Computed values

monoclinic AlGa₃In₂N₆ (space group Cm) (-1.5% biaxial strain in the (001) plane) was studied in DFT (LDA), where its hole effective mass mh* harmonically averaged over directions equals 0.366 m₀.
tetragonal ZrBaO₃ (space group I4/mcm) was studied in DFT-PBEsol (remark: doubtful), where its hole effective mass mh* harmonically averaged over directions equals 1.168 m₀.
Within GLLB-SC, Ge2SSe (space group P21/m) is found to have a hole effective mass mh* harmonically averaged over directions of 0.528 m₀.
Within DFT-PBE, orthorhombic MnMgF₄ (space group Cmmm) (remark: doubtful) is found to have a hole effective mass mh* harmonically averaged over directions of 3.700 m₀.